Computed values

Compound, Symmetry, System, Theory, Remark, Result
Ca1 Ga1 Li1 Ni1, "R3m, #160", -, DFT (r2SCAN), doubtful, average Fermi velocity 4.649 10⁵ m/s
Cu1 Ga1 Sn1, "P4/nmm, #129", -, SOGGA, -, calculated band-gap energy 0.00 eV
Ga1 La2 Pd1, "Amm2, #38", -, DFT (r2SCAN), -, formation energy from the elements -0.71 eV atom⁻¹
Cu2 O3 Pb1, "Cmmm, #65", lattice parameters set to BaCu2O3 values, MACE-MPA-0 (machine-learned potential), without LO-TO splitting, highest optical phonon frequency at Γ 516 cm-1